| Crystal | System | Theory | Remark | Result |
|---|---|---|---|---|
| a vacancy of O at the 180° domain wall on (010) in polar orthorhombic (Pca21) Hf0.5Zr0.5O2 | with the tetragonal pattern kept and the polar layers in register, cations ordered in planes that alternate along c, at -1% biaxial strain across the polar axis, charge 0, defect at (0.25, 0.75, 0.25) of the non-polar parent's cell, 3-fold O site, one defect per 53 Å² of wall | r2SCAN+rVV10 | not checked against measurements; the wall slides freely from some places; the wall is held partway through a step, so it depends on the defects' spacing | binding energy to the wall (positive if they attract) 0.131 eV |
| Si in place of Hf paired with a vacancy of O at the 180° domain wall on (100) in polar orthorhombic (Pca21) HfO2 | with the tetragonal pattern reversed and the polar layers in register, charge 0, defect at (0, 0, 0) and (0.25, -0.25, 0.25) of the non-polar parent's cell, 3-fold O site, one defect per 51 Å² of wall | r2SCAN+rVV10 | not checked against measurements; the defect partly reverses its neighbours; the wall is held partway through a step, so it depends on the defects' spacing | binding energy to the wall (positive if they attract) 0.631 eV |
| a proton bound to O at the 180° domain wall on (110) in polar orthorhombic (Pca21) Hf0.5Zr0.5O2 | with the tetragonal pattern reversed and the polar layers in register, cations ordered in planes that alternate along c, charge +1, defect at (0.25, 0.75, 0.25) of the non-polar parent's cell, 3-fold O site, one defect per 74 Å² of wall | r2SCAN+rVV10 | not checked against measurements; uncorrected for its images' field, which can attract the wall | binding energy to the wall (positive if they attract) 0.148 eV; size of its energy difference between the two domains 0.000 eV |
| N substituting for O at the 180° domain wall on (010) in ferroelectric orthorhombic (Pca2_1) ZrO₂ | tetragonal order parameter of equal sign on both sides, polar layers in registry, charge q = -1, defect at (0.25, 0.75, 0.25) referred to the nonpolar parent cell, O site (CN 3), 54 Å² of wall per defect | LDA on r2SCAN+rVV10 geometries | not checked against measurements; the wall slides freely from some places; uncorrected for its images' field, which can attract the wall | binding energy to the wall (positive if they attract) 0.413 eV |